Crystal & Symmetry & Case & Method & Remark & Result & lab value \\
\hline
CoSb2-type iridium dinitride & - & +1.5% uniaxial strain along [100], other dimensions held & r2SCAN & without LO-TO splitting & top zone-centre optical mode 855 cm^-1 & - \\
triclinic SnK$_{2}$Se$_{3}$ & P$\bar{1}$, triclinic & -1% biaxial strain in the (001) plane & r2SCAN & - & lattice constant a 6.869 angstrom; cell parameter along the b axis 7.575 angstrom; cell length c 8.740 angstrom; crystal density 3.585 g/cm^3; average nearest-neighbor distance 2.791 angstrom; shortest Se–neighbor distance in the first coordination shell 2.475 angstrom & unstrained SnK2Se3 (triclinic, P-1): density 3.53 g/cm³ (single crystal, calculated from X-ray cell) \\
InAl2N3 & I-4m2 & - & PBEsol & - & lowest zone-center optical phonon frequency (negative if imaginary) 156.6 cm^-1; lattice thermal conductivity (κ$_{xx}$ + κ$_{yy}$ + κ$_{zz}$)/3 at 300 K 89.62 W/m-K; κ$_{ph}$(300 K) perpendicular to the c axis 109.9 W/m-K; isotopically pure lattice thermal conductivity κ$_{pure}$ at 300 K, averaged over x, y and z 90.19 W/m-K & - \\
Al2TeSe & P-6m2 & - & rVV10 & doubtful & electron effective mass 0.16 m₀ & - \\
trigonal MoW$_{4}$Ta & P$\bar{3}$m1, trigonal & - & PBEsol & without LO-TO splitting & top zone-centre optical mode 248 cm^-1 & - \\
tetragonal YInSc$_{2}$N$_{4}$ & P4mm, tetragonal & - & HSE06 & - & atomic volume 13 A^3/atom & - \\
orthorhombic In$_{3}$As$_{2}$Sb & Imm2, orthorhombic & - & r2SCAN & - & lattice constant a 4.428 angstrom; cell parameter along the b axis 13.28 angstrom; cell length c 6.252 angstrom; crystal density 5.566 g/cm^3; average nearest-neighbor distance 2.675 angstrom & - \\
rhombohedral Ir$_{3}$CoSb$_{4}$TeSe$_{3}$ & R3, rhombohedral & - & r2SCAN & - & electron effective mass 0.42 m₀ & - \\